First-principles data

formula  space group  method  static k value
Na₂AgF₃  Immm, #71  PBEsol  8